DFT results

formula; symmetry; system; method; remark; result
Ru3GdNaSi3; P4/nmm, tetragonal; -; a learned potential, on slabs that it relaxed and DFT didn't; -; "average surface energy of the equilibrium crystal shape from slabs relaxed with a machine-learned potential rather than DFT 0.76 J/m^2; fractional contribution of the dominant facet family to the Wulff surface area, using MLFF-relaxed rather than DFT-relaxed slabs 77 %; Wulff shape flatness (MLIP-relaxed slabs, no DFT relaxation) 6.13; elongation of the Wulff construction from slabs optimized with a machine learning interatomic potential but not with DFT 1; ECS sphericity from MLFF-relaxed slabs without DFT relaxation 0.56"
Mg6Bi2O9; P-3, trigonal; -; r2SCAN; -; "volumetric mass density 5.06 g/cm^3; energy above the convex hull of competing phases 108 meV atom⁻¹; atomization energy per atom 4.74 eV/atom"
TiHf8ScN12; Cm, monoclinic; -; r2SCAN; -; "volumetric mass density 10.88 g/cm^3; energy above the convex hull of competing phases 37 meV atom⁻¹; atomization energy per atom 7.22 eV/atom; DOS at EF 0.21 per eV per atom"
Cu3Ir5Sc8Ba2; I4/mmm, tetragonal; -; PBEsol; -; magnetic moment per atom 0.00 μB/atom
Al4CuLiNaSi2; I4mm, tetragonal; -; r2SCAN; -; "volumetric mass density 2.64 g/cm^3; energy above the convex hull of competing phases 32 meV atom⁻¹; atomization energy per atom 3.54 eV/atom; DOS at EF 0.17 per eV per atom"
Pd6InSnB; F-43m; (111) surface, slab: large; BEEF-vdW, on RPBE's structures; -; "E_ads(H) from BEEF-vdW -0.33 eV; E_ads(S) from BEEF-vdW -0.92 eV; E_ads(H) − E_ads(S) (BEEF-vdW) 0.58 eV"
Ni5Sb4O15; P-3, trigonal; -; r2SCAN; -; magnetic moment per atom 0.00 μB/atom
shandite Sn2Co3S2; -; -; r2SCAN; -; heat of formation -0.29 eV/atom
AuTlTe2; Cmcm, orthorhombic; -; HSE06; -; calculated Eg 0.59 eV
BiHg2K12Te5; R3m, rhombohedral; -; r2SCAN+rVV10; -; "volumetric mass density 3.43 g/cm^3; energy above the convex hull of competing phases 14 meV atom⁻¹; atomization energy per atom 2.37 eV/atom"
Cs3K3Ba4Ta2O12; C2/m; -; HSE06; -; calculated Eg 3.98 eV
TcIn23Sc7MgS48; R3, rhombohedral; -; r2SCANh; the magnetic order is undecided; magnetic moment per atom 0.04 μB/atom